Within r²SCAN, Ag on N's site in TaN [P-62m] is found to have a Bader charge of Ag of -1.00 e, a magnetic moment of Ag of 0 μB, a relaxation volume of 16.1 Å³, a shortest Ag-Ta distance of 2.29 Å and a shortest Ag-N distance of 2.81 Å. Within r²SCAN, silver hopping between interstitial positions in vanadium nitride [P-6m2] is found to have a Bader charge of Ag (at the transition state) of 0.31 e, a magnetic moment of Ag (at the transition state) of 0 μB, a relaxation volume (at the transition state) of 25.6 Å³, a shortest Ag-N distance (at the transition state) of 1.90 Å and a shortest Ag-V distance (at the transition state) of 2.13 Å. silver interstitial in amorphous HfSiO4 (q = 0, mean over supercells) was studied in r²SCAN (remark: a learned potential made the glass; charge or spin leaves the guest in some cells), where its Bader charge of Ag (at the transition state of migration) equals 0.67 e, its net spin moment (at the transition state of migration) equals 1 μB, its distance from Ag to its nearest atom (at the transition state of migration) equals 2.20 Å and its strain energy of the glass (at the transition state of migration) equals 1.94 eV. An added Ag atom in zirconium nitride [Fm-3m] (kick-out configuration on an N site) was studied in r²SCAN, where its Bader charge of Ag equals -0.98 e, its magnetic moment of Ag equals 0 μB, its relaxation volume equals 26.9 Å³, its shortest Ag-N distance equals 2.05 Å and its shortest Ag-Zr distance equals 2.48 Å. Within r²SCAN, silver diffusion via vacancies in trinickel silicide [Pm-3m] (Ni-site substitutional–vacancy pair, vacancy also on the Ni site) is found to have a Bader charge of Ag (in the lowest state) of -0.23 e, a magnetic moment of Ag (in the lowest state) of 0 μB, a relaxation volume (in the lowest state) of 3.9 Å³, a shortest Ag-Ni distance (in the lowest state) of 2.48 Å and a shortest Ag-Si distance (in the lowest state) of 2.49 Å. silver interstitial in amorphous Zr2Al2O7 (q = -1, average of the lowest-energy sites of the cells) was studied in r²SCAN (remark: a learned potential made the glass; charge or spin leaves the guest in some cells), where its Bader charge of Ag equals 0.18 e and its net spin moment equals 0.0 μB.